## wurtzite MgSe (P63mc), (11-20) surface, 10.5 Å film
PBEsol+D3 results
remark: doubtful: it includes the strain energy of another functional's geometry
surface energy: 0.62 J/m2

## Nb₂AlC MAX phase (P6₃/mmc)
MACE-MPA-0 (machine-learned potential) results
volume: 14.8 Å³/atom